the reaction H2O2* + O* → OOH* + OH* on Mo(110) precovered with 10.7 O per nm², 1.12 nm² cell by harmonic transition-state theory on RPBE//rev-vdW-DF2 (remark: an adsorbed state may be short-lived; the layer has a lower arrangement that the search missed; the layer rearranges into a higher form than its reference, and a lower one may exist; only an estimate, as no saddle converged) -> log₁₀(k1/s⁻¹), forward step, per site with θ = 1 for each adsorbed reactant, T = 200 °C 4.8, log₁₀(k1/s⁻¹), forward step, per site with θ = 1 for each adsorbed reactant, T = 300 °C 6.1, log₁₀(k1/s⁻¹), forward step, per site with θ = 1 for each adsorbed reactant, T = 400 °C 7.1
SiF4* → SiF3* + F* on Ru/Si-terminated CsCl-type RuSi(110) with 3.1 Cl/nm² preadsorbed, slab cell with a surface area of 0.97 nm² by harmonic transition-state theory on rev-vdW-DF2 (remark: this method missed its lab check on clean surfaces' barriers; DFT didn't follow the whole path) -> base-10 logarithm of the forward reaction rate constant in s⁻¹ at 200 °C 3.2, base-10 logarithm of the forward reaction rate constant in s⁻¹ at 300 °C 4.7, base-10 logarithm of the forward reaction rate constant in s⁻¹ at 400 °C 5.8, log10 kb (s⁻¹ per site, unit coverages) at 300 °C 1.7, log₁₀ of the reaction probability per gas-surface collision at 300 °C, without blocking by the layer -8.2
reaction of adsorbed Hf(NH)F4 to give adsorbed Hf(HF)NF3 on a slab of HfN(100) terminated by Hf/N by harmonic transition-state theory on r2SCAN+rVV10//rev-vdW-DF2 (remark: the same calculation in rev-vdW-DF2 missed its lab check on barriers; no saddle, and the path may rise further) -> base-10 logarithm of the forward reaction rate constant in s⁻¹ at 200 °C -24.5, base-10 logarithm of the forward reaction rate constant in s⁻¹ at 300 °C -17.7, base-10 logarithm of the forward reaction rate constant in s⁻¹ at 400 °C -13.0, lg(k_rev/s⁻¹) at 300 °C 7.0
dissociation of adsorbed CH3CHCHC into CH2CHCHC* and H* on Al-terminated Ni2Al3(10-11) by harmonic transition-state theory on r2SCAN+rVV10//rev-vdW-DF2 (remark: the same calculation in rev-vdW-DF2 missed its lab check on barriers) -> base-10 logarithm of the forward reaction rate constant in s⁻¹ at 200 °C 1.4, base-10 logarithm of the forward reaction rate constant in s⁻¹ at 300 °C 3.2, base-10 logarithm of the forward reaction rate constant in s⁻¹ at 400 °C 4.5, log10 kb (s⁻¹ per site, unit coverages) at 300 °C 0.0
the reaction Ti(CH3)2Cp2* → Ti(CH3)Cp2* + CH3* on Si-terminated C54-TiSi2(111) precovered with 13.2 H per nm², 1.82 nm² cell by harmonic transition-state theory on optB88-vdW//rev-vdW-DF2 (remark: the same calculation in rev-vdW-DF2 missed its lab check on clean surfaces' barriers; the surface itself rearranges; the layer rearranges into a lower form than its reference; the layer has a lower arrangement that the search missed; counts from the reactant's rearranged layer; the top may be too high, as its layer is in a higher form than the reactant's; the search may have missed a lower arrangement of the layer; may include a further rebuilding of the surface; only an estimate, as no saddle converged; may be too fast, as any rise to the separated fragments isn't counted) -> base-10 logarithm of the forward reaction rate constant in s⁻¹ at 200 °C 1.5, base-10 logarithm of the forward reaction rate constant in s⁻¹ at 300 °C 3.3, base-10 logarithm of the forward reaction rate constant in s⁻¹ at 400 °C 4.6
formation of Mo(NH2)(PF3)5* and H* from Mo(NH3)(PF3)5* on the Mo/N-terminated β-Mo2N(001) slab by harmonic transition-state theory on rev-vdW-DF2 (remark: this method missed its lab check on barriers) -> base-10 logarithm of the forward reaction rate constant in s⁻¹ at 200 °C 7.6, base-10 logarithm of the forward reaction rate constant in s⁻¹ at 300 °C 8.5, base-10 logarithm of the forward reaction rate constant in s⁻¹ at 400 °C 9.1, log10 kb (s⁻¹ per site, unit coverages) at 300 °C -0.5
transfer of one hydrogen atom from Ni(CH2CHCH2)2* to the surface, leaving Ni(CH2CHCH2)(CH2CHCH)*, on Cl-modified NiSi(111) (Ni/Si-terminated, 5.2 preadsorbed Cl/nm²), slab cell with a surface area of 1.16 nm² by harmonic transition-state theory on r2SCAN+rVV10//rev-vdW-DF2 (remark: the same calculation in rev-vdW-DF2 missed its lab check on clean surfaces' barriers; the layer rearranges into a higher form than its reference, and a lower one may exist; the barrier may be too high, as the path starts above the reactants' lowest state; the search may have missed a lower arrangement of the layer; may be too fast, as any rise to the separated fragments isn't counted) -> base-10 logarithm of the forward reaction rate constant in s⁻¹ at 200 °C 0.4, base-10 logarithm of the forward reaction rate constant in s⁻¹ at 300 °C 2.4, base-10 logarithm of the forward reaction rate constant in s⁻¹ at 400 °C 3.9
reaction Ru(dmbd)(CO)3* → Ru(CH3C(CH2)C(CH2)CH2)(CO)3* + H* on Al-terminated RuAl(100) precovered with 1.9 CH3CH(CH2)CH3 per nm², 1.61 nm² cell, dmbd: 2,3-dimethylbutadiene by harmonic transition-state theory on r2SCAN+rVV10//rev-vdW-DF2 (remark: the same calculation in rev-vdW-DF2 missed its lab check on clean surfaces' barriers; DFT didn't follow the whole path; may be too fast, as any rise to the separated fragments isn't counted) -> base-10 logarithm of the forward reaction rate constant in s⁻¹ at 200 °C 0.8, base-10 logarithm of the forward reaction rate constant in s⁻¹ at 300 °C 2.7, base-10 logarithm of the forward reaction rate constant in s⁻¹ at 400 °C 4.1
adsorbed CH3C(CH)CH2 splitting into adsorbed CH3CCH2 and CH on the η2-CuAl(001) slab (Al/Cu-terminated, axes b < c < a) by harmonic transition-state theory on rev-vdW-DF2 (remark: this method missed its lab check on barriers) -> base-10 logarithm of the forward reaction rate constant in s⁻¹ at 200 °C -11.3, base-10 logarithm of the forward reaction rate constant in s⁻¹ at 300 °C -7.1, base-10 logarithm of the forward reaction rate constant in s⁻¹ at 400 °C -4.2, log10 kb (s⁻¹ per site, unit coverages) at 300 °C -0.4
the reaction AlH2(MeCp)* → AlH(MeCp)* + H* on Al-terminated D023-ZrAl3(110) by harmonic transition-state theory on r2SCAN+rVV10//rev-vdW-DF2 (remark: the same calculation in rev-vdW-DF2 missed its lab check on barriers) -> base-10 logarithm of the forward reaction rate constant in s⁻¹ at 200 °C 9.0, base-10 logarithm of the forward reaction rate constant in s⁻¹ at 300 °C 9.8, base-10 logarithm of the forward reaction rate constant in s⁻¹ at 400 °C 10.4, log10 kb (s⁻¹ per site, unit coverages) at 300 °C 11.3, log10 γ at 300 °C, γ = reaction probability per gas-surface collision 0.0
dissociation of adsorbed HCHO to adsorbed CH2 and O on Rh(111) with 1.9 preadsorbed acetylacetonate ligands per nm², 1.57 nm² cell, acac: acetylacetonate by harmonic transition-state theory on optB88-vdW//rev-vdW-DF2 (remark: the same calculation in rev-vdW-DF2 missed its lab check on clean surfaces' barriers) -> base-10 logarithm of the forward reaction rate constant in s⁻¹ at 200 °C 2.2, base-10 logarithm of the forward reaction rate constant in s⁻¹ at 300 °C 4.1, base-10 logarithm of the forward reaction rate constant in s⁻¹ at 400 °C 5.5, log10 kb (s⁻¹ per site, unit coverages) at 300 °C 2.7
reaction Ru(C2H5)Cp(CO)2* → Ru(C2H5)(CO)2* + (Cp)* on Ru(10-11) by harmonic transition-state theory on optB88-vdW//rev-vdW-DF2 (remark: the same calculation in rev-vdW-DF2 missed its lab check on barriers; DFT didn't follow the whole path) -> base-10 logarithm of the forward reaction rate constant in s⁻¹ at 200 °C 10.8, base-10 logarithm of the forward reaction rate constant in s⁻¹ at 300 °C 11.2, base-10 logarithm of the forward reaction rate constant in s⁻¹ at 400 °C 11.5, log10 kb (s⁻¹ per site, unit coverages) at 300 °C -2.4, log10 γ at 300 °C, γ = reaction probability per gas-surface collision 0.0
reaction Ir(acac)(CO)2* + O* → Ir(acac)(CO)* + CO2* on Ir(111) precovered with 7.4 O per nm², 1.61 nm² cell, acac: acetylacetonate by harmonic transition-state theory on RPBE//rev-vdW-DF2 (remark: the barrier may be too low, as DFT didn't follow the whole path; may be too fast, as any rise to the separated fragments isn't counted) -> log₁₀(k1/s⁻¹), forward step, per site with θ = 1 for each adsorbed reactant, T = 200 °C -1.8, log₁₀(k1/s⁻¹), forward step, per site with θ = 1 for each adsorbed reactant, T = 300 °C 1.1, log₁₀(k1/s⁻¹), forward step, per site with θ = 1 for each adsorbed reactant, T = 400 °C 3.1
the reaction SiHCl3* → SiHCl2* + Cl* on Si-terminated tetragonal MoSi2(112) precovered with 16.9 Si per nm², 1.24 nm² cell by harmonic transition-state theory on rev-vdW-DF2 (remark: this method missed its lab check on clean surfaces' barriers; the surface itself rearranges; the layer rearranges into a lower form than its reference; the layer has a lower arrangement that the search missed; counts from the reactant's rearranged layer; the top may be too high, as its layer is in a higher form than the reactant's) -> base-10 logarithm of the forward reaction rate constant in s⁻¹ at 200 °C 6.1, base-10 logarithm of the forward reaction rate constant in s⁻¹ at 300 °C 7.1, base-10 logarithm of the forward reaction rate constant in s⁻¹ at 400 °C 7.9
AlCl dissociation (AlCl* → Al* + Cl*) on RhAl(110), Al/Rh terminated, at an O precoverage of 8.9 per nm², slab cell with a surface area of 1.01 nm² by harmonic transition-state theory on rev-vdW-DF2 (remark: this method missed its lab check on clean surfaces' barriers; the surface itself rearranges; the layer rearranges into a higher form than its reference, and a lower one may exist; the saddle has no imaginary mode on a rigid slab; may include a further rebuilding of the surface) -> base-10 logarithm of the forward reaction rate constant in s⁻¹ at 200 °C -3.0, base-10 logarithm of the forward reaction rate constant in s⁻¹ at 300 °C -0.3, base-10 logarithm of the forward reaction rate constant in s⁻¹ at 400 °C 1.6
SiH2I(ads) → SiH2(ads) + I(ads) on clean Si-terminated ZrSi2(021), axes c < a < b by harmonic transition-state theory on RPBE//rev-vdW-DF2 (remark: a pose with a barely broken bond is lower) -> base-10 logarithm of the forward reaction rate constant in s⁻¹ at 200 °C 8.8, base-10 logarithm of the forward reaction rate constant in s⁻¹ at 300 °C 9.6, base-10 logarithm of the forward reaction rate constant in s⁻¹ at 400 °C 10.2